Relaxed structures from a DFT study of interstitial B at the coincidence interface of RuAl(110) with O-terminated α-quartz SiO2(0001)

They can include metastable forms and reference structures, such as a clean host or a free molecule. Learned potentials proposed many of the starting structures, and made any amorphous part.

A periodic cell (Al66BO72Ru66Si30), relaxed in r2SCAN with the first 38 atoms held:
235
Lattice="0 8.4365 0 -14.9137 0 0 -0.4803 -0.4658 24.4985" pbc="T T T"
Si -7.204 1.386 21.048
Si -12.244 1.448 21.085
Si -4.684 5.603 21.059
Si -9.737 5.685 21.062
Si -2.287 1.564 21.209
Si -14.626 5.866 21.15
O -5.94 1.934 21.897
O -3.353 5.96 21.913
O -13.342 0.714 22.037
O -10.944 1.733 22.004
O -10.786 4.905 22.041
O -5.75 5.009 22.131
O -13.321 6.007 22.081
O -8.534 6.11 22.073
O -8.107 0.61 22.187
O -1.005 1.626 22.215
O -3.445 1.168 22.319
O -0.766 5.387 22.341
Al -2.356 5.418 23.339
Al -5.171 1.172 23.378
Al -14.395 1.254 23.397
Ru -10.044 3.383 23.498
Ru -6.549 3.363 23.513
Al -11.093 0.989 23.643
Al -8.234 5.227 23.639
Al -11.251 5.661 23.627
Ru -9.485 7.542 23.556
Ru -12.856 7.611 23.581
Ru -3.693 7.573 23.608
Al -8.305 1.555 23.715
Ru -0.801 3.388 23.709
Al -14.129 5.356 23.68
Ru -6.838 7.683 23.672
Al -2.236 1.227 23.808
Ru -3.743 3.349 23.796
Al -5.337 5.646 23.759
Ru -0.823 7.485 23.801
Ru -12.723 3.238 23.884
Ru -6.231 1.725 1.099
Ru -12.242 1.825 1.052
Ru -3.231 5.922 1.111
Ru -9.238 5.968 1.136
Ru -0.337 6.022 1.146
Ru -9.258 1.737 1.178
Ru -0.239 1.712 1.196
Ru -3.328 1.771 1.186
Al -7.759 3.849 1.159
Al -4.83 3.879 1.242
Ru -12.213 5.941 1.178
Ru -6.295 5.975 1.177
Al -10.735 8.058 1.158
Al -4.746 8.063 1.201
Al -1.73 3.832 1.29
Al -13.812 3.907 1.322
Al -10.632 3.888 1.307
Al -13.644 8.073 1.262
Al -7.774 8.079 1.257
Al -1.851 8.117 1.281
Al -7.714 1.739 3.275
Al -1.772 1.748 3.301
Al -13.683 1.752 3.319
Al -10.746 1.762 3.297
Al -4.789 1.762 3.305
Ru -9.206 3.846 3.329
Ru -12.222 3.866 3.33
Ru -6.268 3.876 3.279
Ru -3.265 3.858 3.307
Al -13.724 5.977 3.315
Al -10.711 5.962 3.308
Al -7.771 5.987 3.296
Al -4.728 5.967 3.264
Al -1.774 5.98 3.317
Ru -12.196 8.073 3.315
Ru -9.255 8.089 3.309
Ru -6.242 8.072 3.313
Ru -3.281 8.087 3.319
Ru -0.275 8.085 3.316
Ru -0.291 3.862 3.376
Ru -12.213 1.734 5.438
Ru -9.218 1.778 5.429
Ru -6.239 1.766 5.417
Ru -3.259 1.764 5.403
Ru -0.271 1.77 5.434
Al -10.761 3.868 5.393
Al -7.683 3.874 5.391
Al -4.744 3.877 5.368
Al -1.791 3.876 5.446
Ru -12.22 5.993 5.444
Ru -9.226 5.96 5.434
Ru -6.225 5.988 5.38
Ru -3.246 5.995 5.41
Al -13.735 8.087 5.433
Al -10.699 8.086 5.438
Al -7.759 8.095 5.408
Al -4.741 8.1 5.421
Al -1.736 8.099 5.42
Al -13.667 3.877 5.46
Ru -0.286 5.981 5.455
Al -7.689 6.026 7.438
Al -10.715 1.745 7.494
Al -7.701 1.746 7.519
Al -13.69 1.785 7.528
Al -4.708 1.78 7.541
Al -1.781 1.79 7.492
Ru -9.195 3.866 7.498
Ru -6.226 3.871 7.525
Ru -3.306 3.903 7.516
Ru -0.268 3.897 7.545
Al -10.712 5.986 7.493
Al -4.723 6.022 7.469
Ru -6.241 8.123 7.498
Ru -3.194 8.107 7.499
Al -13.74 5.973 7.565
Al -1.762 6.01 7.595
Ru -12.229 8.065 7.572
Ru -9.266 8.102 7.645
Ru -12.111 3.867 7.656
Ru -0.216 8.101 7.668
Al -4.686 8.228 9.44
Ru -7.785 3.982 9.542
Al -1.813 3.998 9.49
Ru -9.205 1.705 9.632
Ru -12.149 1.837 9.638
Ru -0.325 1.795 9.636
Al -13.857 3.909 9.633
Ru -12.215 5.906 9.613
Ru -6.21 6.007 9.576
Ru -9.138 6.083 9.552
Ru -6.201 1.838 9.723
Al -4.731 3.872 9.675
Al -1.83 8.076 9.678
Al -7.521 8.162 9.673
Ru -3.13 1.82 9.792
Ru -10.332 3.907 9.76
Ru -3.385 6.034 9.774
Ru -10.944 8.1 9.772
Ru -13.505 8.154 9.902
Ru -0.321 6.071 10.029
Ru -12.119 3.569 11.441
B -14.864 7.616 11.411
Al -7.71 2.495 11.54
Ru -9.228 7.823 11.475
Al -13.792 1.599 11.624
Al -10.706 5.887 11.617
Al -4.927 6.695 11.601
Al -4.687 1.542 11.728
Al -1.545 2.503 11.741
Al -7.58 5.817 11.725
Al -2.108 5.588 11.823
Al -13.355 5.886 11.825
Al -10.469 1.763 11.931
O -4.789 -0.102 12.624
O -7.52 4.226 12.639
O -2.341 3.898 12.705
O -15.096 8.085 12.697
O -8.974 2.35 12.933
O -11.95 6.583 12.919
O -6.372 6.568 12.944
O -10.453 0.33 13.036
O -14.944 2.363 12.973
O -13.387 4.489 12.961
O -4.577 2.54 13.164
O -2.186 6.517 13.304
Si -3.538 3.544 13.818
Si -8.412 3.58 13.842
Si -5.808 7.833 13.817
Si -14.093 3.42 13.932
Si -1.2 7.596 13.904
Si -11.281 7.698 13.906
O -6.871 0.495 14.334
O -1.968 0.475 14.44
O -4.301 4.866 14.356
O -9.55 4.536 14.456
O -12.424 0.071 14.716
O -13.006 2.628 14.842
O -15.03 4.324 14.889
O -7.48 2.988 15.016
O -10.272 6.993 14.972
O -2.78 2.892 15.091
O -15.167 6.995 15.072
O -5.014 7.274 15.103
Si -7.103 1.523 15.592
Si -9.694 5.649 15.642
Si -4.54 5.819 15.64
Si -12.385 1.381 15.668
Si -2.185 1.516 15.658
Si -14.733 5.627 15.805
O -10.864 1.675 16.151
O -13.171 5.738 16.198
O -8.226 5.874 16.276
O -5.737 1.662 16.428
O -0.769 1.821 16.36
O -3.158 6.018 16.445
O -8.323 1.006 16.513
O -5.686 5.217 16.617
O -3.201 0.903 16.746
O -10.703 5.118 16.785
O -13.265 1.073 16.984
O -0.666 5.433 17.156
Si -9.738 1.279 17.261
Si -12.161 5.415 17.422
Si -7.113 5.4 17.364
Si -4.619 1.138 17.469
Si -14.742 1.329 17.57
Si -2.197 5.516 17.635
O -10.133 -0.089 18.03
O -5.057 -0.277 18.086
O -7.527 4.007 18.071
O -2.65 4.045 18.106
O -0.429 -0.041 18.171
O -12.674 4.103 18.21
O -9.616 2.485 18.332
O -12.099 6.663 18.447
O -7.032 6.53 18.515
O -4.453 2.217 18.665
O -14.684 2.46 18.723
O -2.235 6.57 18.864
Si -8.611 3.455 19.154
Si -6.064 7.606 19.219
Si -11.119 7.738 19.165
Si -3.579 3.425 19.264
Si -13.662 3.543 19.36
Si -1.272 7.755 19.385
O -6.919 0.387 19.817
O -11.978 0.505 19.799
O -4.541 4.573 19.828
O -9.371 4.709 19.818
O -14.525 4.746 20.002
O -2.197 0.436 20.076
O -7.93 2.65 20.362
O -10.308 7.027 20.36
O -5.221 6.981 20.424
O -12.815 2.858 20.538
O -2.625 2.954 20.489
O -15.141 7.231 20.493

A periodic cell (Al66BO72Ru66Si30), relaxed in r2SCAN with the first 38 atoms held:
235
Lattice="0 8.4365 0 -14.9137 0 0 -0.4803 -0.4658 24.4985" pbc="T T T"
Si -7.204 1.386 21.048
Si -12.244 1.448 21.085
Si -4.684 5.603 21.059
Si -9.737 5.685 21.062
Si -2.287 1.564 21.209
Si -14.626 5.866 21.15
O -5.94 1.934 21.897
O -3.353 5.96 21.913
O -13.342 0.714 22.037
O -10.944 1.733 22.004
O -10.786 4.905 22.041
O -5.75 5.009 22.131
O -13.321 6.007 22.081
O -8.534 6.11 22.073
O -8.107 0.61 22.187
O -1.005 1.626 22.215
O -3.445 1.168 22.319
O -0.766 5.387 22.341
Al -2.356 5.418 23.339
Al -5.171 1.172 23.378
Al -14.395 1.254 23.397
Ru -10.044 3.383 23.498
Ru -6.549 3.363 23.513
Al -11.093 0.989 23.643
Al -8.234 5.227 23.639
Al -11.251 5.661 23.627
Ru -9.485 7.542 23.556
Ru -12.856 7.611 23.581
Ru -3.693 7.573 23.608
Al -8.305 1.555 23.715
Ru -0.801 3.388 23.709
Al -14.129 5.356 23.68
Ru -6.838 7.683 23.672
Al -2.236 1.227 23.808
Ru -3.743 3.349 23.796
Al -5.337 5.646 23.759
Ru -0.823 7.485 23.801
Ru -12.723 3.238 23.884
Ru -6.242 1.716 1.1
Ru -12.249 1.815 1.053
Ru -3.241 5.909 1.108
Ru -9.247 5.957 1.137
Ru -0.343 6.008 1.144
Ru -9.266 1.726 1.181
Ru -0.244 1.7 1.197
Ru -3.337 1.761 1.182
Al -7.772 3.841 1.159
Al -4.844 3.866 1.24
Ru -12.219 5.926 1.178
Ru -6.304 5.964 1.176
Al -10.745 8.05 1.156
Al -4.757 8.054 1.196
Al -1.737 3.818 1.289
Al -13.818 3.894 1.321
Al -10.641 3.874 1.31
Al -13.652 8.059 1.257
Al -7.781 8.067 1.253
Al -1.861 8.104 1.271
Al -13.691 1.726 3.326
Al -10.763 1.738 3.309
Al -7.738 1.715 3.284
Al -4.811 1.738 3.302
Al -1.791 1.725 3.298
Ru -12.237 3.841 3.338
Ru -9.226 3.823 3.337
Ru -3.286 3.832 3.299
Ru -6.294 3.852 3.279
Al -10.729 5.939 3.314
Al -4.75 5.943 3.265
Al -13.732 5.954 3.315
Al -7.793 5.963 3.304
Al -1.794 5.953 3.306
Ru -6.261 8.048 3.308
Ru -12.212 8.051 3.307
Ru -9.27 8.066 3.298
Ru -3.301 8.063 3.303
Ru -0.294 8.059 3.3
Ru -0.302 3.836 3.372
Ru -6.268 1.73 5.42
Ru -3.29 1.734 5.397
Ru -0.292 1.731 5.428
Al -10.788 3.831 5.416
Al -7.72 3.84 5.4
Al -4.774 3.845 5.355
Al -1.821 3.836 5.431
Ru -0.312 5.946 5.436
Ru -6.256 5.953 5.385
Ru -3.268 5.955 5.395
Al -13.76 8.046 5.399
Al -10.713 8.052 5.398
Al -7.79 8.06 5.394
Al -4.752 8.062 5.4
Al -1.78 8.068 5.385
Ru -12.237 1.692 5.472
Ru -9.253 1.749 5.452
Al -13.683 3.837 5.462
Ru -9.259 5.924 5.451
Ru -12.237 5.959 5.462
Al -7.735 5.977 7.449
Al -4.739 5.978 7.445
Al -7.735 1.705 7.526
Al -4.747 1.734 7.546
Al -1.809 1.751 7.478
Ru -9.246 3.811 7.53
Ru -6.251 3.811 7.517
Ru -0.309 3.842 7.512
Ru -3.35 3.851 7.505
Al -13.758 5.908 7.534
Al -10.759 5.928 7.537
Ru -12.271 8.037 7.546
Ru -6.245 8.082 7.465
Ru -3.216 8.071 7.497
Al -10.77 1.718 7.564
Al -13.736 1.757 7.561
Al -1.804 5.955 7.567
Ru -9.34 8.066 7.612
Ru -0.274 8.059 7.59
Ru -12.17 3.81 7.709
Al -4.719 8.19 9.434
Al -1.852 3.949 9.454
Ru -7.805 4.002 9.52
Al -7.595 7.934 9.455
Al -13.933 3.846 9.624
Ru -6.183 5.929 9.573
Ru -9.236 6.042 9.615
Ru -9.209 1.662 9.672
Ru -0.379 1.717 9.671
Al -4.759 3.788 9.675
Ru -12.3 5.858 9.686
Ru -13.608 8.041 9.673
Al -1.807 8.017 9.685
Ru -11.006 8.089 9.725
Ru -3.173 1.772 9.777
Ru -10.39 3.852 9.838
Ru -3.401 6.004 9.766
Ru -0.304 5.969 9.786
Ru -6.336 1.725 9.86
Ru -12.278 1.794 9.855
B -7.71 0.814 11.071
Ru -12.246 3.602 11.469
Ru -9.139 7.941 11.504
Al -7.879 2.913 11.611
Al -10.813 5.91 11.628
Al -4.905 6.68 11.614
Al -4.625 1.522 11.747
Al -1.51 2.555 11.719
Al -1.966 5.649 11.727
Al -7.59 5.894 11.732
Al -14.071 1.115 11.782
Al -10.531 1.788 11.948
Al -13.604 6.273 11.915
O -4.736 -0.085 12.659
O -2.284 3.967 12.652
O -7.579 4.353 12.797
O -14.467 8.007 12.788
O -9.16 2.572 12.944
O -13.546 4.652 12.863
O -6.323 6.59 12.932
O -14.928 2.373 12.975
O -11.918 6.639 12.959
O -10.41 0.369 13.069
O -4.564 2.631 13.099
O -1.798 6.628 13.149
Si -3.483 3.595 13.755
Si -0.813 7.667 13.83
Si -5.787 7.852 13.826
Si -14.079 3.494 13.866
Si -8.517 3.661 13.956
Si -11.246 7.751 13.955
O -6.858 0.504 14.344
O -1.678 0.519 14.337
O -4.198 4.93 14.327
O -9.636 4.606 14.586
O -12.387 0.143 14.74
O -12.925 2.717 14.733
O -14.993 4.32 14.916
O -2.724 2.866 14.979
O -7.571 2.97 15.056
O -15.028 7.009 15.134
O -10.254 7.077 15.053
O -5.007 7.282 15.118
Si -12.355 1.489 15.636
Si -7.121 1.513 15.606
Si -2.116 1.498 15.557
Si -4.493 5.836 15.638
Si -9.676 5.746 15.745
Si -14.662 5.613 15.833
O -10.835 1.756 16.146
O -13.093 5.669 16.219
O -8.164 5.922 16.28
O -5.751 1.681 16.428
O -0.803 1.87 16.407
O -3.114 6.033 16.445
O -8.324 0.964 16.53
O -3.219 0.854 16.55
O -5.641 5.197 16.594
O -13.26 1.209 16.94
O -10.624 5.232 16.942
O -0.61 5.448 17.177
Si -9.738 1.289 17.261
Si -4.569 1.139 17.391
Si -7.057 5.412 17.362
Si -12.131 5.428 17.493
Si -14.73 1.378 17.571
Si -2.146 5.546 17.636
O -10.176 -0.079 18.011
O -4.999 -0.251 18.076
O -7.506 4.028 18.07
O -2.596 4.086 18.128
O -0.362 -0.014 18.178
O -9.588 2.488 18.334
O -12.617 4.102 18.271
O -6.962 6.544 18.504
O -12.164 6.694 18.497
O -4.344 2.224 18.573
O -14.672 2.484 18.744
O -2.198 6.614 18.848
Si -8.589 3.468 19.152
Si -6.01 7.634 19.208
Si -11.134 7.749 19.171
Si -3.545 3.441 19.251
Si -13.647 3.552 19.388
Si -1.228 7.784 19.38
O -6.887 0.397 19.813
O -11.977 0.533 19.789
O -4.538 4.562 19.827
O -9.356 4.713 19.821
O -14.525 4.758 19.997
O -2.171 0.456 20.062
O -7.918 2.655 20.36
O -10.308 7.028 20.351
O -5.186 6.992 20.419
O -2.626 2.958 20.498
O -15.124 7.243 20.503
O -12.826 2.868 20.581

A periodic cell (Al66BO72Ru66Si30), relaxed in r2SCAN with the first 38 atoms held:
235
Lattice="0 8.4365 0 -14.9137 0 0 -0.4803 -0.4658 24.4985" pbc="T T T"
Si -7.204 1.386 21.048
Si -12.244 1.448 21.085
Si -4.684 5.603 21.059
Si -9.737 5.685 21.062
Si -2.287 1.564 21.209
Si -14.626 5.866 21.15
O -5.94 1.934 21.897
O -3.353 5.96 21.913
O -13.342 0.714 22.037
O -10.944 1.733 22.004
O -10.786 4.905 22.041
O -5.75 5.009 22.131
O -13.321 6.007 22.081
O -8.534 6.11 22.073
O -8.107 0.61 22.187
O -1.005 1.626 22.215
O -3.445 1.168 22.319
O -0.766 5.387 22.341
Al -2.356 5.418 23.339
Al -5.171 1.172 23.378
Al -14.395 1.254 23.397
Ru -10.044 3.383 23.498
Ru -6.549 3.363 23.513
Al -11.093 0.989 23.643
Al -8.234 5.227 23.639
Al -11.251 5.661 23.627
Ru -9.485 7.542 23.556
Ru -12.856 7.611 23.581
Ru -3.693 7.573 23.608
Al -8.305 1.555 23.715
Ru -0.801 3.388 23.709
Al -14.129 5.356 23.68
Ru -6.838 7.683 23.672
Al -2.236 1.227 23.808
Ru -3.743 3.349 23.796
Al -5.337 5.646 23.759
Ru -0.823 7.485 23.801
Ru -12.723 3.238 23.884
Ru -6.244 1.719 1.105
Ru -12.248 1.817 1.058
Ru -3.24 5.911 1.109
Ru -9.249 5.959 1.139
Ru -0.342 6.011 1.145
Ru -9.266 1.73 1.184
Ru -0.245 1.703 1.199
Ru -3.338 1.763 1.185
Al -7.773 3.844 1.161
Al -4.848 3.869 1.244
Ru -12.221 5.929 1.181
Ru -6.303 5.968 1.177
Al -10.744 8.052 1.159
Al -4.758 8.057 1.196
Al -1.736 3.821 1.29
Al -13.812 3.896 1.329
Al -10.643 3.876 1.315
Al -13.653 8.063 1.261
Al -7.783 8.07 1.256
Al -1.863 8.107 1.276
Al -13.692 1.731 3.327
Al -10.761 1.74 3.316
Al -7.741 1.721 3.289
Al -4.817 1.746 3.306
Al -1.793 1.728 3.302
Ru -9.229 3.826 3.349
Ru -3.286 3.835 3.3
Ru -6.302 3.857 3.289
Al -10.733 5.943 3.311
Al -4.747 5.945 3.258
Al -13.731 5.955 3.323
Al -7.796 5.967 3.296
Al -1.798 5.956 3.309
Ru -12.212 8.054 3.312
Ru -9.27 8.069 3.305
Ru -6.261 8.053 3.312
Ru -3.309 8.068 3.31
Ru -0.297 8.06 3.306
Ru -12.226 3.843 3.358
Ru -0.303 3.838 3.375
Ru -6.273 1.744 5.424
Ru -3.301 1.742 5.401
Ru -0.293 1.732 5.428
Al -1.823 3.841 5.431
Al -7.748 3.852 5.434
Al -4.775 3.861 5.356
Ru -9.267 5.933 5.436
Ru -0.319 5.949 5.438
Ru -6.253 5.972 5.363
Ru -3.278 5.967 5.403
Al -13.761 8.048 5.399
Al -10.71 8.063 5.409
Al -7.787 8.077 5.399
Al -4.769 8.078 5.428
Al -1.792 8.076 5.394
Ru -12.237 1.703 5.476
Ru -9.252 1.75 5.459
Al -13.686 3.842 5.468
Al -10.748 3.834 5.48
Ru -12.227 5.958 5.475
Al -7.746 6.084 7.379
Al -7.744 1.708 7.53
Al -1.817 1.751 7.471
Ru -6.219 3.842 7.49
Ru -0.313 3.836 7.515
Ru -3.344 3.865 7.505
Al -13.772 5.908 7.526
Al -4.76 5.997 7.467
Ru -12.28 8.038 7.538
Ru -6.28 8.097 7.508
Ru -3.231 8.075 7.514
Al -13.742 1.749 7.567
Al -10.782 1.734 7.565
Al -4.751 1.734 7.57
Al -10.733 5.91 7.552
Al -1.809 5.96 7.572
Ru -9.347 8.073 7.629
Ru -0.283 8.057 7.587
Ru -12.183 3.815 7.709
Ru -9.159 3.815 7.702
B -7.549 4.533 8.847
Al -1.864 3.943 9.458
Al -4.762 8.193 9.46
Al -13.934 3.804 9.625
Ru -6.246 5.928 9.626
Ru -9.193 5.958 9.601
Al -7.623 8.038 9.639
Ru -9.303 1.617 9.657
Ru -0.401 1.701 9.674
Al -4.744 3.808 9.678
Ru -12.337 5.819 9.687
Ru -13.618 7.996 9.673
Ru -11.012 8.006 9.697
Al -1.803 8 9.69
Ru -12.319 1.729 9.845
Ru -6.317 1.792 9.775
Ru -3.172 1.766 9.768
Ru -0.312 5.939 9.797
Ru -3.41 6.016 9.769
Ru -10.522 3.817 9.97
Ru -8.124 3.729 10.507
Ru -12.273 3.557 11.525
Ru -9.361 7.849 11.515
Al -4.895 6.653 11.635
Al -7.834 1.401 11.692
Al -4.695 1.554 11.716
Al -1.521 2.546 11.726
Al -1.979 5.636 11.732
Al -10.85 5.876 11.665
Al -14.108 1.068 11.778
Al -7.616 6.111 11.795
Al -13.647 6.224 11.938
Al -10.529 1.799 11.998
O -4.703 -0.087 12.636
O -7.747 4.479 12.551
O -2.285 3.956 12.658
O -14.502 7.988 12.803
O -13.603 4.589 12.885
O -14.972 2.329 12.983
O -8.938 2.274 12.978
O -12.035 6.587 12.969
O -6.289 6.592 13.003
O -10.542 0.345 13.077
O -4.55 2.617 13.099
O -1.83 6.611 13.159
Si -8.389 3.6 13.743
Si -3.482 3.584 13.765
Si -0.842 7.642 13.847
Si -5.71 7.868 13.844
Si -14.128 3.436 13.897
Si -11.309 7.671 13.958
O -6.792 0.539 14.305
O -4.187 4.927 14.333
O -1.704 0.491 14.36
O -9.562 4.425 14.496
O -12.972 2.628 14.728
O -12.396 0.041 14.838
O -7.329 3.064 14.855
O -10.255 6.923 14.946
O -2.726 2.853 14.991
O -15.015 4.274 14.958
O -15.052 6.967 15.139
O -4.931 7.311 15.135
Si -7.049 1.616 15.529
Si -2.113 1.488 15.573
Si -9.657 5.59 15.631
Si -4.462 5.841 15.644
Si -12.368 1.434 15.658
Si -14.663 5.584 15.847
O -10.853 1.752 16.138
O -13.089 5.644 16.201
O -8.17 5.846 16.217
O -8.309 1.135 16.419
O -5.708 1.709 16.409
O -0.782 1.856 16.396
O -3.079 6.016 16.447
O -3.195 0.855 16.593
O -5.622 5.225 16.594
O -10.621 5.107 16.834
O -13.252 1.197 16.983
Si -9.71 1.344 17.223
O -0.587 5.436 17.21
Si -7.061 5.413 17.328
Si -4.563 1.146 17.402
Si -12.087 5.404 17.447
Si -14.73 1.377 17.584
Si -2.128 5.532 17.651
O -10.088 -0.028 18.007
O -5.014 -0.244 18.069
O -7.476 4.037 18.073
O -2.591 4.072 18.133
O -0.373 -0.009 18.191
O -9.578 2.529 18.311
O -12.604 4.119 18.276
O -6.997 6.573 18.45
O -12.049 6.703 18.409
O -4.351 2.22 18.595
O -14.677 2.501 18.741
O -2.197 6.602 18.861
Si -8.571 3.481 19.146
Si -11.072 7.773 19.14
Si -6.031 7.629 19.19
Si -3.543 3.437 19.259
Si -13.641 3.561 19.381
Si -1.235 7.781 19.388
O -6.896 0.392 19.815
O -11.949 0.525 19.789
O -4.533 4.559 19.832
O -9.345 4.719 19.822
O -14.519 4.763 19.997
O -2.182 0.451 20.067
O -10.283 7.034 20.339
O -7.912 2.655 20.353
O -5.209 6.973 20.396
O -2.619 2.961 20.504
O -15.127 7.246 20.512
O -12.827 2.864 20.573

A periodic cell (Al66BO72Ru66Si30), relaxed in r2SCAN with the first 38 atoms held:
235
Lattice="0 8.4365 0 -14.9137 0 0 -0.4803 -0.4658 24.4985" pbc="T T T"
Si -7.204 1.386 21.048
Si -12.244 1.448 21.085
Si -4.684 5.603 21.059
Si -9.737 5.685 21.062
Si -2.287 1.564 21.209
Si -14.626 5.866 21.15
O -5.94 1.934 21.897
O -3.353 5.96 21.913
O -13.342 0.714 22.037
O -10.944 1.733 22.004
O -10.786 4.905 22.041
O -5.75 5.009 22.131
O -13.321 6.007 22.081
O -8.534 6.11 22.073
O -8.107 0.61 22.187
O -1.005 1.626 22.215
O -3.445 1.168 22.319
O -0.766 5.387 22.341
Al -2.356 5.418 23.339
Al -5.171 1.172 23.378
Al -14.395 1.254 23.397
Ru -10.044 3.383 23.498
Ru -6.549 3.363 23.513
Al -11.093 0.989 23.643
Al -8.234 5.227 23.639
Al -11.251 5.661 23.627
Ru -9.485 7.542 23.556
Ru -12.856 7.611 23.581
Ru -3.693 7.573 23.608
Al -8.305 1.555 23.715
Ru -0.801 3.388 23.709
Al -14.129 5.356 23.68
Ru -6.838 7.683 23.672
Al -2.236 1.227 23.808
Ru -3.743 3.349 23.796
Al -5.337 5.646 23.759
Ru -0.823 7.485 23.801
Ru -12.723 3.238 23.884
Ru -6.219 1.725 1.095
Ru -12.238 1.825 1.051
Ru -3.228 5.924 1.114
Ru -9.23 5.969 1.134
Ru -0.334 6.023 1.145
Ru -9.251 1.736 1.173
Ru -0.237 1.712 1.194
Ru -3.324 1.77 1.189
Al -7.749 3.849 1.155
Al -4.824 3.881 1.241
Ru -12.209 5.94 1.176
Ru -6.29 5.976 1.179
Al -10.727 8.057 1.155
Al -4.738 8.062 1.202
Al -1.729 3.833 1.289
Al -13.809 3.908 1.317
Al -10.624 3.888 1.302
Al -13.641 8.073 1.26
Al -7.764 8.078 1.255
Al -1.848 8.118 1.284
Al -7.685 1.738 3.249
Al -1.769 1.748 3.301
Al -13.681 1.753 3.313
Al -10.736 1.762 3.279
Al -4.769 1.762 3.316
Ru -9.186 3.847 3.318
Ru -12.212 3.869 3.319
Ru -6.254 3.877 3.281
Ru -3.26 3.859 3.308
Al -13.715 5.979 3.312
Al -10.694 5.963 3.3
Al -7.757 5.988 3.304
Al -4.72 5.968 3.271
Al -1.772 5.981 3.314
Ru -12.186 8.072 3.307
Ru -9.24 8.087 3.303
Ru -6.224 8.071 3.314
Ru -3.274 8.087 3.327
Ru -0.267 8.084 3.316
Ru -0.285 3.865 3.368
Ru -12.201 1.731 5.407
Ru -9.164 1.77 5.371
Ru -6.223 1.764 5.417
Ru -3.235 1.767 5.428
Ru -0.271 1.77 5.431
Al -13.657 3.881 5.437
Al -10.73 3.865 5.362
Al -7.665 3.882 5.394
Al -4.732 3.876 5.378
Al -1.786 3.877 5.434
Ru -12.197 6.006 5.436
Ru -9.217 5.96 5.441
Ru -6.209 5.988 5.393
Ru -3.234 5.998 5.416
Ru -0.279 5.989 5.441
Al -13.72 8.086 5.432
Al -10.673 8.087 5.426
Al -7.733 8.081 5.406
Al -4.723 8.103 5.441
Al -1.728 8.102 5.427
Al -10.613 1.744 7.34
Al -7.685 1.747 7.511
Al -13.701 1.808 7.482
Al -4.7 1.782 7.547
Ru -9.181 3.872 7.501
Ru -6.219 3.874 7.54
Ru -3.287 3.901 7.516
Ru -0.271 3.899 7.508
Al -13.728 5.981 7.53
Al -10.702 6.004 7.522
Al -7.684 6.021 7.461
Al -4.7 6.028 7.486
Ru -6.235 8.119 7.513
Ru -3.163 8.129 7.523
Al -1.72 1.789 7.581
Ru -12.074 3.895 7.586
Al -1.747 6.026 7.596
Ru -12.235 8.084 7.608
Ru -9.238 8.084 7.646
Ru -0.201 8.121 7.658
Ru -12.013 1.811 9.384
Al -4.68 8.222 9.447
Al -13.783 3.92 9.495
Al -1.79 3.975 9.476
Ru -9.21 1.688 9.596
Ru -7.803 3.961 9.552
Ru -12.246 5.891 9.645
Ru -9.142 6.048 9.614
Ru -6.199 5.999 9.589
Ru -6.194 1.84 9.725
Al -4.704 3.89 9.679
Al -7.531 8.149 9.716
Al -1.707 8.122 9.718
Ru -15.066 1.815 9.834
Ru -3.148 1.822 9.801
Ru -10.388 3.874 9.774
Ru -3.336 6.076 9.779
Ru -10.896 8.061 9.789
Ru -0.266 6 9.862
Ru -13.465 8.109 9.88
B -12.949 1.413 11.059
Ru -12.339 3.452 11.414
Al -7.743 2.453 11.532
Ru -9.304 7.738 11.511
Al -4.922 6.698 11.605
Al -4.697 1.546 11.746
Al -1.72 2.575 11.727
Al -10.83 5.75 11.68
Al -7.554 5.784 11.729
Al -2.036 5.658 11.807
Al -10.519 1.766 11.858
Al -13.6 6.024 11.89
Al -14.598 0.907 12.142
O -4.803 -0.104 12.637
O -7.545 4.193 12.632
O -2.413 3.978 12.691
O -9.035 2.334 12.909
O -13.617 4.449 12.864
O -10.568 0.326 12.976
O -12.048 6.526 12.954
O -6.378 6.553 12.963
O -14.8 7.914 13.085
O -0.314 2.317 13.153
O -4.612 2.569 13.166
O -2.094 6.53 13.311
Si -8.456 3.556 13.825
Si -3.574 3.578 13.822
Si -5.815 7.822 13.834
Si -14.23 3.398 13.929
Si -11.339 7.677 13.887
Si -1.141 7.552 14.057
O -6.891 0.476 14.342
O -9.578 4.525 14.445
O -4.327 4.89 14.383
O -1.994 0.432 14.483
O -13.068 2.592 14.749
O -12.435 0.041 14.762
O -15.067 4.325 14.947
O -10.277 6.987 14.918
O -7.521 2.966 14.996
O -2.8 2.888 15.063
O -5.011 7.287 15.126
O -0.446 6.949 15.384
Si -12.427 1.394 15.645
Si -7.143 1.51 15.591
Si -9.71 5.654 15.621
Si -2.221 1.516 15.658
Si -4.541 5.834 15.676
Si -14.782 5.564 15.941
O -10.912 1.72 16.142
O -13.206 5.714 16.25
O -8.24 5.875 16.26
O -5.793 1.664 16.449
O -0.821 1.84 16.388
O -8.378 1 16.493
O -3.148 5.999 16.473
O -5.697 5.238 16.644
O -3.25 0.934 16.753
O -10.716 5.137 16.775
O -13.306 1.113 16.968
Si -9.788 1.29 17.245
O -0.67 5.261 17.3
Si -12.165 5.401 17.445
Si -7.139 5.403 17.364
Si -4.668 1.13 17.478
Si -14.778 1.334 17.578
Si -2.22 5.465 17.682
O -10.183 -0.086 18.001
O -5.095 -0.303 18.064
O -7.556 4.002 18.055
O -2.744 4.005 18.106
O -0.446 -0.047 18.175
O -12.662 4.077 18.226
O -9.64 2.479 18.334
O -7.075 6.521 18.531
O -12.107 6.64 18.481
O -4.52 2.174 18.71
O -14.698 2.449 18.748
O -2.248 6.548 18.889
Si -8.626 3.448 19.149
Si -6.086 7.592 19.218
Si -11.127 7.733 19.167
Si -3.64 3.39 19.284
Si -13.669 3.532 19.369
Si -1.284 7.744 19.389
O -6.925 0.378 19.823
O -11.983 0.501 19.802
O -4.581 4.553 19.845
O -9.38 4.701 19.821
O -14.521 4.741 20.012
O -2.203 0.43 20.082
O -7.932 2.645 20.353
O -10.292 7.034 20.354
O -5.221 6.976 20.414
O -2.651 2.948 20.493
O -15.143 7.23 20.494
O -12.819 2.857 20.551
